[DFT-r2SCAN] Σ33 (225) symmetric [1-10] tilt grain boundary in fcc silver (remark: not checked against measurements; a lower structure may exist; may depend on the cell's size): W_sep (to plain, relaxed crystal faces) = 1.74 J m-2
[DFT-r2SCAN] diamond-structure C asymmetric tilt GB (Σ = 3, GB planes (110) and (114), tilt axis [1-10]) (remark: not checked against measurements; may depend on the cell's size): W_sep (to plain, relaxed crystal faces) = 9.40 J m-2